Computed values

A Zn atom (bonded to 4 O; 3.80 Å from the defect) at an O vacancy holding one H (charge -1; as H on metal; the missing O was bonded to 1 In, 1 Ga and 2 Zn; nearest metals Zn at 1.5 Å, Ga at 1.7 Å, Zn at 2.0 Å, In at 2.6 Å and Ga at 3.5 Å) in amorphous mixed oxide of indium, gallium and zinc in the atomic proportions 1:3:6 was studied in DFT (r2SCAN) (remark: such values missed their lab check; a learned potential made the glass; metals trap two of the electrons, and in HSE06 such forms are almost never as stable as charge +1), where its quadrupole coupling C_Q of ⁶⁷Zn equals 16.5 MHz and its field-gradient asymmetry η equals 0.13. Within r2SCAN ΔSCF on r2SCAN+rVV10 geometries, an O atom (bonded to C and Hf; one of 3 alike) of intact adsorbed Hf(OMe)4 on amorphous SiO2 with 4.1 F per nm² (coverage 0.69 per nm²) (remark: its lab check passed, but had no case like this; one small patch, and a learned potential made the glass; the surface is metastable, as it has a lower form; at best metastable, as a reacted form is lower) is found to have a core-level O 1s binding energy (from the vacuum level of the adsorbate-free surface, calibrated to one measured line) of 537.58 eV, a core-level O 1s binding-energy shift (relative to the substrate's own line) of -1.23 eV, an initial-state part of the O 1s shift (relative to the substrate's own line) of -0.87 eV and a final-state (screening) part of the O 1s shift (relative to the substrate's own line) of -0.36 eV. F_i in a-In-Ga-O (In:Ga = 1:2) (at a site where it rests at charge -1 as a fluoride ion, with F bonded to Ga at 1.98 Å, In at 2.17 Å, In at 2.29 Å, Fermi level at the conduction band minimum, against ½F2) was studied in HISS (remark: a learned potential made the glass; not checked against measurements; one site in one model; includes a lasting rearrangement of the glass), where its formation energy (charge -1) equals -3.58 eV. the gas-phase ligand-exchange reaction PtF6 + Ga(CH3)3 → Pt(CH3)F5 + Ga(CH3)2F was studied in ωB97X-D3(BJ), where its Pt-F distance (reacting bond in the first reactant) equals 1.82 Å, its Pt-F Mayer bond order (reacting bond in the first reactant) equals 0.93, its Hirshfeld charge on the Pt in the first reactant equals 1.05 e, its Ga-C distance (reacting bond in the second reactant) equals 1.97 Å, its Ga-C Mayer bond order (reacting bond in the second reactant) equals 1.03 and its Hirshfeld charge on the Ga in the second reactant equals 0.52 e. a polar o-phase (Pca21) Hf0.5Zr0.5O2 (111) film with 5 layers of metal ions and vacuum on both sides (polar axis c, Hf and Zr in alternate planes, with 4 × (O added as a peroxide) on each face per 45 Å² cell) was studied in r2SCAN+rVV10 (remark: not checked against measurements; the k-mesh can miss a band edge), where its ionisation energy (polarization's negative face) equals 7.72 eV, its electron affinity (polarization's negative face) equals 5.31 eV and its theoretical band gap (counting any surface states) equals 2.42 eV. GaN(0001) with 75% of the surface Ga atoms terminated by NH2 and 25% by NH3, after adsorption of 5.7 HF/nm² (1.05 nm² cell) was studied in r2SCAN+rVV10 (remark: from a provisional projection; the polar slab has an unscreened field), where its mean F-Ga ICOHP (added F bonded to 1 Ga) equals -6.36 eV and its mean F-Ga bond order ICOBI (added F bonded to 1 Ga) equals 0.56. the reaction Ru(dmpd)2* → Ru(CH3C(CH2)CC(CH2)CH3)(dmpd)* + H* on Ru(10-11) (dmpd: 2,4-dimethylpentadienyl) was studied in harmonic transition-state theory on optB88-vdW//rev-vdW-DF2 (remark: the same calculation in rev-vdW-DF2 missed its lab check on barriers; the barrier may be far too high, as the path may not begin at the reactant's lowest pose), where its log10 of the forward rate constant in s⁻¹ (200 °C) equals 5.1, its log10 of the forward rate constant in s⁻¹ (300 °C) equals 6.3, its log10 of the forward rate constant in s⁻¹ (400 °C) equals 7.3 and its log10 of the reaction probability per collision from the gas (300 °C) equals 0.0. Within HSE06 on r2SCAN geometries, a Zn atom (neighbours O at 1.87, 1.95 and 2.14 Å; H at 1.57 Å; nearest metal Zn at 2.82 Å; 1.57 Å from the defect) at interstitial H (charge -1; as H on metal; nearest metals Zn at 1.6 Å, In at 1.9 Å, Zn at 2.1 Å, Zn at 2.6 Å and Zn at 3.2 Å) in amorphous In-Zn-O with In:Zn = 1:2 (remark: such values missed their lab check; a learned potential made the glass; usually not the lowest form at this charge) is found to have a quadrupole coupling C_Q of ⁶⁷Zn of 33.2 MHz and a field-gradient asymmetry η of 0.82. Within harmonic transition-state theory on RPBE//rev-vdW-DF2, the reaction H2O* + I* → HI* + OH* on Al/Cu-terminated η2-CuAl(001) (axes b < c < a) (remark: a lower minimum lies just before the saddle) is found to have a log10 of the forward rate constant in s⁻¹ (200 °C, per site at unit coverages) of 4.8, a log10 of the forward rate constant in s⁻¹ (300 °C, per site at unit coverages) of 6.4 and a log10 of the forward rate constant in s⁻¹ (400 °C, per site at unit coverages) of 7.5. Within DFT (r2SCAN), an O atom (neighbours Zn at 1.93 Å (which has 4 O), Zn at 1.94 Å (4 O), Zn at 1.96 Å (4 O), Zn at 2.05 Å (5 O); 2.56 Å from the defect) at an O vacancy (charge 0; the missing O was bonded to 1 Ga and 3 Zn; nearest metals Ga at 1.4 Å, Zn at 1.6 Å, Zn at 2.2 Å, Zn at 2.3 Å and Zn at 3.2 Å) in amorphous Ga-Zn-O with Ga:Zn = 1:2 (remark: not checked against measurements; a learned potential made the glass; with the core hole its sign may differ) is found to have an initial-state O 1s binding-energy shift (relative to its element's mean in the defect-free film) of -0.02 eV and an initial-state O 1s binding-energy shift (relative to the same atom without the defect) of 0.44 eV. Within HSE06 ΔSCF on r2SCAN geometries, a Pd atom occupying a Si lattice site in zinc blende SiGe (an ordered alloy, charge -2, atom: Ge with 3 Si at 2.35 to 2.40 Å and 1 Pd at 2.39 Å, 2.4 Å from the defect) (remark: such values missed their lab check; the ground state's spin is unsure; one k-point can split like atoms by about 0.3 eV) is found to have a core-level Ge 2p binding-energy shift (relative to the perfect crystal) of -1.28 eV. the gas-phase reaction MoO2Br2 + Si(NH2)(OSiH3)3 → MoO(OSi(OSiH3)3)(NH2)Br2 (second reactant: a molecular model of an amino group on oxide; surface modeled: silicon oxynitride) was studied in transition-state theory with Eckart tunneling on PBE0-D3(BJ)//ωB97X-D3(BJ) (remark: not checked against measurements; another of the model's groups binds in the highest saddle, which may lie too low), where its log10 of the rate constant in cm³ molecule⁻¹ s⁻¹ (100 °C, high-pressure limit) equals -20.1, its log10 of the rate constant in cm³ molecule⁻¹ s⁻¹ (200 °C, high-pressure limit) equals -19.8, its log10 of the rate constant in cm³ molecule⁻¹ s⁻¹ (300 °C, high-pressure limit) equals -19.6 and its log10 of the rate constant in cm³ molecule⁻¹ s⁻¹ (400 °C, high-pressure limit) equals -19.4.